Simulation summary

lanthanum ditelluride [C2/m] by PBEsol (remark: doubtful) -> orientationally averaged electronic relative permittivity ε_r,∞ 14.60, mean long-wavelength refractive index 3.820
IrMg4PtSi2 [P-6m2] by HSE06 (remark: doubtful: it includes the strain energy of another functional's geometry) -> heat of formation -0.71 eV atom⁻¹
CaMn2As2 [P-3m1], +3% biaxial strain in the (0001) plane by LDA (remark: not the ground state) -> electronic density of states near the Fermi level (within about 0.2 eV) 1.293 states/eV per atom, DOS spin polarization near E_F -42.22 %, largest on-site spin moment 3.828 μB
In5PdSc [P4/mmm] by optB88-vdW -> calculated band gap E_g 0.00 eV
CoRhTa [C2/m], (001)-plane biaxial strain: -1% by PET-OMat-S (machine-learned potential) -> volume per atom 13.9 A^3/atom
Al2MgSe4 [I-4] by r2SCAN -> volume per atom 25.6 A^3/atom
Hf2MoPd [P4/mmm] by rev-vdW-DF2 -> volume per atom 17.9 A^3/atom
BaC4Mg3N8 [R-3m] by GW (G0W0@r2SCAN) -> calculated band gap E_g 4.97 eV
As3In5P2 [R3m] by r2SCAN+rVV10 -> heat of formation -0.35 eV atom⁻¹
Cu3Ga2InTe6 [Cm] by PET-OMAD-S (machine-learned potential) -> G_Hill 19.06 GPa, VRH Young's modulus 50.67 GPa, maximum zone-centre vibrational frequency of the computational cell 227.7 cm-1, ΔE_mix vs. R3m CuGaTe2 and R3m CuInTe2 -0.763 meV atom⁻¹, Hill-averaged Poisson ratio 0.330, v_L (polycrystal) 3.533 km/s
hexagonal vanadium disilicide, (11-20)-plane biaxial strain: +2% by r2SCAN (remark: without LO-TO splitting) -> highest optical phonon frequency at Γ 398 cm-1
Cd2SSe3Sn2 [R3m] by LDA (remark: doubtful: it includes the strain energy of another functional's geometry) -> heat of formation -0.46 eV atom⁻¹